Computed values

We ran r2SCAN+rVV10 on BaSb2F12 [P-1] and found that its u_rms(F) along a at 298 K is 0.138 Å, its rms vibrational amplitude of F in the b direction at 298 K is 0.135 Å and its r.m.s. amplitude of thermal vibration of F along the c-axis at T = 298 K is 0.137 Å. We ran DFT (r2SCAN) on Ba3SrIrO6 [R-3c] and found that its r.m.s. amplitude of thermal vibration of O along the c-axis at T = 298 K is 0.084 Å and its rms vibrational amplitude of oxygen in a direction perpendicular to c at 298 K is 0.092 Å.